Simulation summary

## pristine AlN(10-10), ordered monolayer of the thiol C12H23F3S (R-SH → RS* + H*, R = 12,12,12-trifluorododecyl, H* on a surface anion), molecular coverage 3.24 nm⁻², 1 per periodic cell
BEEF-vdW on rev-vdW-DF2 geometries results
remark: not checked against measurements
reaction energy per molecule (from the uncoated surface and the gas, negative if favourable): -3.68 eV

## reaction Rh(C2H4)2(acac)* → Rh(CH3C(O)CHC(CH2)O)(C2H4)2* + H* on Rh(111) precovered with 10.2 H per nm², 1.57 nm² cell, acac: acetylacetonate
r2SCAN+rVV10//rev-vdW-DF2 results
remark: the same calculation in rev-vdW-DF2 missed its lab check on clean surfaces' barriers; the slab's lower magnetic state isn't used
activation barrier from the adsorbed reactant: 0.44 eV
energy of the transition state less that on the clean surface, both relative to the gas: 0.42 eV

## gas-phase reaction Hf(CH3)2Cp2 + SiCl(OSiH3)3 → Hf(CH3)Cp2Cl + Si(CH3)(OSiH3)3, second reactant: a molecular model of a chloride; surface modeled: silica
transition-state theory with Eckart tunneling on ωB97M-V//ωB97X-D3(BJ) results
remark: not checked against measurements; part of the path wasn't followed, so the barrier may be higher
log10 of the reaction probability per collision (100 °C, high-pressure limit): -24.2
log10 of the reaction probability per collision (200 °C, high-pressure limit): -20.9
log10 of the reaction probability per collision (300 °C, high-pressure limit): -18.7
log10 of the reaction probability per collision (400 °C, high-pressure limit): -17.1

## cubic Y2O3, nearest-neighbor Zr_Y–Zr_Y pair, charge -1, spin 1/2, on the Y site with 6 O at a mean 2.28 Å and the Y site with 6 O at a mean 2.28 Å, about C1 symmetry, nucleus: Zr with 6 O at 2.10 to 2.81 Å, part of the defect, 3.49 Å from the atom with the most spin
PBEsol on HSE06 geometries results
remark: hardly checked against measurements for such a metal; much of the isotropic part may be the PAW potential's error; the isotropic part is numerically unsure by about 3 MHz; the orbital term is left out, and may be large; the isotropic part lacks core polarization
isotropic ⁹¹Zr hyperfine coupling a: -1.31 MHz

## amorphous In-Ga-Zn oxide (In:Ga:Zn = 2:1:2), O atom (bonded to 2 In and 2 Ga; 2.78 Å from the defect) at interstitial H (charge -1; as H on metal; nearest metals Zn at 1.6 Å, In at 2.1 Å, In at 2.6 Å, In at 3.0 Å and In at 3.4 Å)
LAK on r2SCAN geometries results
remark: such values missed their lab check; a learned potential made the glass; usually not the lowest form at this charge
quadrupole coupling C_Q of ¹⁷O: 2.00 MHz

## cubic GaP, Os_Ga, net magnetization 2 μB (q = -1), 3 μB (q = -2)
HSE results
remark: the spin is unsure; such barriers missed their lab check, and real ones can be far lower
classical capture barrier from the configuration-coordinate curves (electron capture at charge -1): 0.04 eV
Marcus capture barrier (electron capture at charge -1): 0.03 eV

## ordered Mg0.125Zn0.875Se (F-43m, No. 216), Fe_i, chemically ordered alloy
r2SCAN with HSE06 band edges results
remark: a lower state may be missing; less sure for a partly filled d or f shell; a charge may not be stable; an unsure finite-size correction; the host's gap may be too narrow
transition level above valence band (+3/+2): 0.03 eV
transition level below conduction band (+3/+2): 2.47 eV

## aqueous-phase Si-C oxidation of Si(OH)F2-CH2SiH3 (cluster model of either SiC or SiCO) by HO2⁻, 3 extra explicit H2O, [etchant] = 1 M, multistep oxidation pathway
ωB97M-V/SMD//B3LYP-D4 results
remark: this method missed its lab check; B3LYP-D4 and ωB97M-V disagree, so the saddle may be misplaced; probably too high, as this functional overestimates saddles with a long O-O bond
gas-phase electronic part of the Gibbs energy barrier at 25 °C: 162.5 kJ/mol
continuum solvation part of the Gibbs energy barrier at 25 °C: -20.8 kJ/mol
zero-point part of the Gibbs energy barrier at 25 °C: -15.7 kJ/mol
thermal enthalpy part of the Gibbs energy barrier at 25 °C: 3.2 kJ/mol
entropic (-TΔS) part of the Gibbs energy barrier at 25 °C: -7.5 kJ/mol

## (0001)-oriented GaN with NH2 (θ = 0.75) and NH3 (θ = 0.25) preadsorbed on separate top Ga atoms, plus HF adsorbed at an areal density of 5.7 × 10¹⁴ cm⁻², removal of one surface atom as NH3(g), surface unit cell of 1.05 nm²
r2SCAN+rVV10 results
remark: not checked against measurements; an upper bound; the polar slab has an unscreened field
removal energy (at the easiest site found, with any ligands taken from the surface): 0.42 eV

## Ni(CH2CHCH2)2 on the Ni/Si-terminated (111) surface of NiSi at an initial H coverage of 2.6 atoms nm⁻², 1.16 nm² surface supercell
rev-vdW-DF2 results
remark: the layer rearranges into a higher form than its reference, and a lower one may exist
net Bader charge on the adsorbate: -1.34 e
work function change on adsorption: -0.74 eV
highest harmonic wavenumber of the adsorbate: 3125 cm-1

## hydroxylated α-cristobalite SiO2(101) (single silanols, 4.9 OH/nm²), band of the symmetric C-H stretch of CH3 bonded to two Al (one mode per cell) at the reacting site after the step O-SiMe3* + Al2Me6 → O-Al2Me5* + SiMe4 (earlier: SiMe3(NMe2) binds at O-H and loses NMe2 as HNMe2), 1.6 nm² supercell
rev-vdW-DF2 results
remark: such values missed their lab check in r2SCAN+rVV10; the product may have lower forms
harmonic wavenumber: 2896 cm-1

## Co(CH2CHCH2)(CO)3* dissociation to Co(CH2CHCH2)(CO)2* and CO* on the Si-terminated CoSi2(111) surface at a precoverage of 8.1 H nm⁻², 1.49 nm² surface supercell
rev-vdW-DF2 results
remark: this method missed its lab check on clean surfaces' barriers; the layer has a lower arrangement that the search missed; any barrier to entering the layer is left out
energy of the transition state relative to the gas-phase reactant: -1.07 eV

## pristine NiAl(110), ordered monolayer of the thiol C11H22S (R-SH → RS* + ½ H2, R = undec-10-enyl), molecular coverage 4.33 nm⁻², 1 per periodic cell
optB88-vdW on rev-vdW-DF2 geometries results
remark: this kind of calculation missed its lab check; such changes were mostly too negative; noisy by about 0.05 eV
change in work function on coating: -0.94 eV

## TaN (P-6m2, No. 187), freestanding (10-10) thin film (t = 3.05 nm), asymmetric slab of 24 atomic layers, Ta-terminated top surface, T = 300 K, transport along [0001]
RPBE on rescaled r2SCAN geometries results
remark: not checked against measurements
ballistic conductance per width (Fermi level shifted by -0.2 eV): 11.1 G₀/nm
ballistic conductance per width (Fermi level shifted by -0.1 eV): 9.56 G₀/nm
ballistic conductance per width (Fermi level shifted by +0.1 eV): 5.95 G₀/nm
ballistic conductance per width (Fermi level shifted by +0.2 eV): 4.99 G₀/nm

## oxygen vacancy with an added nitrogen atom near the interface of amorphous Al2O3 deposited on β-Ga2O3(-201), z = 0.7 Å into amorphous Al2O3, with z = 0 at interface 2
HISS results
remark: one site in one model; the same calculation in HSE06 missed its lab check
transition level above valence band of β-Ga2O3 (+1/0): 2.75 eV
transition level above valence band of β-Ga2O3 (0/-1): 2.95 eV

## Ag (Fm-3m), In-Mn pair (In on Ag's site and Mn on Ag's site), 108-site supercell, 5.05 Å apart, on lattice sites 5.03 Å apart, sharing 2 host neighbours
r²SCAN results
magnetic moment of In: 0.00 μB
magnetic moment of Mn: 4.30 μB

## diamond cubic Si (Fd-3m, No. 227), nearest-neighbor Pt_Si–In_Si pair, charge 0, spin 1/2, about Cs symmetry, nucleus: Si with 4 Si at 2.36 Å, 7.85 Å from the atom with the most spin, mean of 2 alike
HSE results
net spin on the atom (in its Voronoi cell): 0.017 electrons
net s spin on the atom (in its PAW sphere): 0.001 electrons
net p spin on the atom (in its PAW sphere): 0.006 electrons
net d spin on the atom (in its PAW sphere): 0.001 electrons

## β-Ga2O3 (C2/m) with substitutional P_Ga at a concentration of 3.2×10²¹ cm⁻³ (8.33% of Ga sites), periodically repeated neutral dopants, site with 4 O neighbors and point symmetry m, r2SCAN lattice constants of the pristine host, no SOC
LAK on r2SCAN geometries results
remark: not checked against measurements; another form is close in energy, and other methods may prefer it
theoretical mean energy of the P p level in the gap (above the valence band edge): 1.84 eV
theoretical bottom of the P p level in the gap (above the valence band edge): 1.55 eV
theoretical top of the P p level in the gap (above the valence band edge): 2.05 eV
filling of the P p level in the gap: 100 %
share on P of the P p level in the gap: 32 %

## amorphous In-Ga oxide (In:Ga = 1:5), Ga atom (bonded to 4 O; 3.87 Å from the defect) at an O vacancy holding one H (charge +1; as H on metal; the missing O was bonded to 3 Ga; nearest metals Ga at 1.5 Å, Ga at 1.9 Å, Ga at 3.4 Å, Ga at 3.6 Å and Ga at 3.6 Å)
LAK on r2SCAN geometries results
remark: such values missed their lab check; a learned potential made the glass; includes a lasting rearrangement of the glass
quadrupole coupling C_Q of ⁷¹Ga: 21.8 MHz

## HfN (Fm-3m), Fe migration by the vacancy mechanism, on Hf's site, paired with a vacancy of Hf
PBEsol on r2SCAN geometries results
remark: not checked against measurements; activation energies built on it missed their lab check
migration barrier (in all three dimensions): 3.13 eV
top of the highest hop in which the guest moves (above the lowest guest-vacancy pair): 3.13 eV

## amorphous 4:1:1 indium-gallium-zinc oxide, Ga atom (bonded to 5 O at 1.83 to 2.08 Å), quenched structure 5, no defects
r²SCAN results
remark: such values missed their lab check; a learned potential made the glass
quadrupole coupling C_Q of ⁷¹Ga: 15.3 MHz
field-gradient asymmetry η: 0.48

## Mn_3 cluster on the clean ZrN(100) surface, lowest-energy 3D or upright configuration
r2SCAN+rVV10 results
shortest Mn-Mn distance within the cluster: 2.53 Å
shortest distance to a surface N atom: 1.97 Å
net Bader charge on the cluster: -0.26 e
net Hirshfeld spin moment on the cluster: 3.7 μB
adhesion energy against the free cluster frozen in this shape (positive if bound): 5.25 eV

## rutile cell of 16 TiO2 formula units in which 3 V and 1 Li occupy Ti sites, most stable arrangement identified, unstressed, Cm (No. 8), ideal rutile frame with a ≤ b, mechanically clamped monodomain at 0 K
LDA results
remark: the same calculation in r2SCAN+rVV10 missed its lab check; functionals disagree on whether it's polar; the cell is polar, so this may be a frozen ferroelectric's response; undoped rutile TiO2 comes out much too soft
lowest principal static permittivity: 84.7
middle principal static permittivity: 157
highest principal static permittivity: 293

## Ga_Al near the Al2O3/GaN(0001) interface, amorphous Al2O3 on GaN(0001) (Ga face), interface no. 1, 2.2 Å from the interface into the Al2O3, site with 5 O nearest neighbours
TASK results
remark: one site in one model; shallow levels aren't counted; includes a wider rearrangement of the stack
stable charge across the gap of GaN: 0.00 e

## amorphous 2:1:3 indium-gallium-zinc oxide, In atom (bonded to 6 O at 2.12 to 2.31 Å), quenched structure 4, no defects
HSE06 on r2SCAN geometries results
remark: such values missed their lab check, which had only other elements; a learned potential made the glass; the sign means little, as η is near 1
quadrupole coupling C_Q of ¹¹⁵In: 177 MHz

## amorphous oxide of Ga and Zn in the atomic ratio 1:5, O atom (neighbours Zn at 2.00 Å (which has 4 O), Zn at 2.01 Å (4 O), Zn at 2.05 Å (4 O), Zn at 2.06 Å (4 O); 2.86 Å from the defect) at an O vacancy (charge +2; the missing O was bonded to 1 Ga and 3 Zn; nearest metals Zn at 2.2 Å, Zn at 2.4 Å, Zn at 2.8 Å, Ga at 2.9 Å and Ga at 3.1 Å)
LAK on r2SCAN geometries results
remark: such values missed their lab check; a learned potential made the glass; includes a lasting rearrangement of the glass
quadrupole coupling C_Q of ¹⁷O: 0.76 MHz
field-gradient asymmetry η: 0.87

## wurtzite ZnO (P63mc, No. 186), nearest-neighbor Na_Zn–In_Zn pair, charge 0, atom: O with 2 Zn at 1.95 Å, 1 In at 2.02 Å and 1 Na at 2.21 Å, 2.0 Å from the defect
HSE06 ΔSCF on r2SCAN geometries results
remark: such values missed their lab check
core-level O 1s binding-energy shift (relative to the perfect crystal): -0.08 eV

## the aqueous oxidation of the Si-Si bond of SiH(SiH3)2-SiH3 (a cluster model of silicon) by HO2⁻, 1 further explicit water, etchant at 1 mol/L, multistep oxidation
LC-ωPBE-D3(BJ)/SMD//B3LYP-D4 results
remark: this method missed its lab check; with so few waters the separated reactants lie too high, so the etchant seems too reactive
Gibbs energy of the reactant complex relative to the separated reactants (25 °C): 35.5 kJ/mol
Gibbs energy of the intermediate relative to the separated reactants (with the bond whole, 25 °C): 14.8 kJ/mol
Gibbs energy of the second transition state relative to the separated reactants (Si-O forms, Si-Si breaks and O-O breaks, 25 °C): 52.2 kJ/mol
Gibbs energy of the product complex relative to the separated reactants (25 °C): -475.0 kJ/mol

## interstitial fluorine just below the ruthenium (0001) surface, 5.2 F/nm² adlayer (3 per cell), weakest-bound atom placed in its most stable position 2.15 to 4.3 Å beneath the surface, all others adsorbed
RPBE on rescaled rev-vdW-DF2 geometries results
remark: the same calculation in rev-vdW-DF2 missed its lab check on pure metals; metastable, as a structure with a displaced host atom lies lower
energy relative to F on the surface: 6.35 eV

## BAs (space group F-43m) doped with Sn to 1.1×10²¹ cm⁻³ (3.12% substitution of B), neutral dopants in a periodic supercell, undoped r2SCAN lattice parameters, without SOC
r²SCAN results
remark: not checked against measurements
shift of the valence band edge on doping (aligned at the host's cores): 0.002 eV
spectral weight kept by the valence band edge: 96 %
share of the valence band edge on Sn: 3.0 %
shift of the conduction band edge on doping (aligned at the host's cores): -0.110 eV
spectral weight kept by the conduction band edge: 97 %
share of the conduction band edge on Sn: 4.9 %

## NbC (Fm-3m, No. 225), B bound to the Nb vacancy
r2SCAN+rVV10 on rescaled r2SCAN geometries results
remark: not checked against measurements
log10 of the vacancies per host atom needed to trap half of the B (100 °C): -45.5
log10 of the vacancies per host atom needed to trap half of the B (400 °C): -25.4
log10 of the vacancies per host atom needed to trap half of the B (800 °C): -16.1

## the reaction Ir(acac)* → Ir(CH3C(O)CHC(CH2)O)* + H* on Ir(100), acac: acetylacetonate
optB88-vdW//rev-vdW-DF2 results
remark: the same calculation in rev-vdW-DF2 missed its lab check
activation barrier from the adsorbed reactant: 0.68 eV